DFT results

RPBE run on Al3Zr (space group I4/mmm), Ru on Zr's site, D023 structure (remark: not checked against measurements) finished: formation energy above that of the most favorable Ru site, at the Al-rich extreme where the formation energy of a native defect falls to zero = 0.00 eV, formation energy above that of the most favorable Ru site, at the Zr-rich extreme where the formation energy of a native defect falls to zero = 1.84 eV, ΔEf relative to the most stable Ru site (midpoint chemical potentials) = 0.21 eV
PBEsol run on Al3Nb (space group I4/mmm, #139), Ru on the Al site (Ru_Al), 4d Wyckoff site of Al, TiAl3 structure type, Pearson symbol tI8 (remark: not checked against measurements) finished: formation energy above that of the most favorable Ru site, at the Al-rich extreme where the formation energy of a native defect falls to zero = 3.29 eV, formation energy above that of the most favorable Ru site, at the Nb-rich extreme where the formation energy of a native defect falls to zero = 0.00 eV, ΔEf relative to the most stable Ru site (midpoint chemical potentials) = 1.25 eV
r²SCAN run on Mo3Al (space group Pm-3n, #223), Ru on the Al site (Ru_Al) (remark: not checked against measurements) finished: formation energy above that of the most favorable Ru site, at the Mo-rich extreme where the formation energy of a native defect falls to zero = 0.00 eV, formation energy above that of the most favorable Ru site, at the Al-rich extreme where the formation energy of a native defect falls to zero = 2.44 eV, ΔEf relative to the most stable Ru site (midpoint chemical potentials) = 1.06 eV
r²SCAN run on Al3Ti (space group I4/mmm, #139), Ru on the Al site (Ru_Al), D0_22-ordered, aluminum site at Wyckoff 2b (remark: not checked against measurements) finished: formation energy above that of the most favorable Ru site, at the Al-rich extreme where the formation energy of a native defect falls to zero = 3.25 eV, formation energy above that of the most favorable Ru site, at the Ti-rich extreme where the formation energy of a native defect falls to zero = 0.66 eV, ΔEf relative to the most stable Ru site (midpoint chemical potentials) = 1.93 eV
RPBE run on RhAl (space group Pm-3m, #221), Ru on the Rh site (Ru_Rh) (remark: not checked against measurements) finished: formation energy above that of the most favorable Ru site, at the Rh-rich extreme where the formation energy of a native defect falls to zero = 0.00 eV, formation energy above that of the most favorable Ru site, at the Al-rich extreme where the formation energy of a native defect falls to zero = 0.00 eV, ΔEf relative to the most stable Ru site (midpoint chemical potentials) = 0.00 eV
r²SCAN run on CuAl (space group C2/m, #12), Ru on the Cu site (Ru_Cu), Cu sublattice 4i, first neighbor Al, first-neighbor distance 2.49 Å, cell choice β = 125° (remark: not checked against measurements) finished: formation energy above that of the most favorable Ru site, at the Cu-rich extreme where the formation energy of a native defect falls to zero = 0.00 eV, formation energy above that of the most favorable Ru site, at the Al-rich extreme where the formation energy of a native defect falls to zero = 0.00 eV, ΔEf relative to the most stable Ru site (midpoint chemical potentials) = 0.00 eV